Simulation summary

| formula | symmetry | system | theory | thermoelectric power (TEP) at 900 K with doping of 1e+18 per cubic centimetre [μV K⁻¹] | thermoelectric power (TEP) at 900 K with doping of 1e+19 per cubic centimetre [μV K⁻¹] | thermoelectric power (TEP) at 900 K with doping of 1e+20 per cubic centimetre [μV K⁻¹] | thermoelectric power (TEP) at 900 K with doping of 1e+21 per cubic centimetre [μV K⁻¹] |
|---|---|---|---|---|---|---|---|
| Mg₂InVN₄ | Pmn2₁ | p-type conduction | r2SCAN with spin–orbit coupling | 803 | 605 | 407 | 215 |